When a (11-20)-oriented surface of hexagonal LaPtBi (lanthanum platinum bismuthide) (space group P63mc) (t_film = 9.4 Å) is calculated with r2SCAN, the surface energy is 0.84 J/m2.
When the (10-10) surface of GdAuSn (space group P63mc) (12.1 Å film) is calculated with PBEsol, the magnetic moment is 2.38 Bohr magnetons per atom.